Computed values

Fe2SiN3 (Cmc21) by r2SCAN → V/N 10.6 Å^3/atom
FePdF4 (Cmmm) by r2SCAN+U → highest magnetic moment on any atom 3.42 μ_B, μ0M 0.30 T, FM stabilisation energy against the most favourable competing order -41 meV per magnetic atom
tetragonal SrAl3Ge2 (#129) by r2SCAN → formation energy from the elements -0.32 eV/atom
SrBi2O6 (P-31m) by r2SCAN → formation energy from the elements -1.49 eV/atom